We ran PET-OMAD-S (machine-learned potential) on the (1 1 0) facet of La$_3$Au$_2$Si$_4$ [C2/m, #12] (d$_{slab}$ = 7.9 Å) and found that its surface energy γ is 1.01 J m-2.